Computed values

- AgIn3As2S2 (space group P-4m2), neutral vacancy on the In sublattice (next to 2 As and 2 S), 32-atom cell, from the pure elements: BLYP (remark: doubtful: it includes the strain energy of another functional's geometry) defect formation enthalpy ΔHf 2.4 eV
- Mg10LaPd2 (space group P-1), neutral vacancy on the Pd sublattice, 26-atom cell, from the pure elements: HSE06 (remark: doubtful: it includes the strain energy of another functional's geometry) defect formation enthalpy ΔHf 2.7 eV
- V6PtIn (space group Pm-3), neutral Pt-on-In antisite, 32-atom cell, from the pure elements: PBEsol defect formation enthalpy ΔHf -2.3 eV
- Ti7Co3 (space group P6_3mc), neutral H in an interstitial position, 40-atom cell, Ti-rich: PBEsol defect formation enthalpy ΔHf -0.6 eV